First-principles data

4H-SiC, complex of the oxygen interstitial and gallium at the silicon position, 4H polytype, charge 0, spin 1/2, on the quasi-cubic site of Si, about Cs symmetry, nucleus: C with 3 Si at 1.86 to 1.88 Å and 1 Ga at 1.96 Å, 3.11 Å from the atom with the most spin by hybrid DFT (HSE06) => isotropic ¹³C hyperfine coupling constant 28.2 MHz, anisotropic ¹³C HFC A_aniso (A∥ = A_iso + 2A_aniso) 4.88 MHz, Voronoi atomic spin population ρ 0.048 electrons, Ns↑ − Ns↓ in the atom's PAW sphere 0.005 electrons, site-projected net spin of p character (PAW sphere) 0.026 electrons